First-principles data

amorphous In-Ga oxide (In:Ga = 1:5), O atom (bonded to 1 In and 2 Ga at 1.81 to 2.22 Å), defect-free, quenched sample 6; r²SCAN with semicore states (remark: such values missed their lab check; a learned potential made the glass); ¹⁷O NMR quadrupolar coupling parameter C_Q 5.20 MHz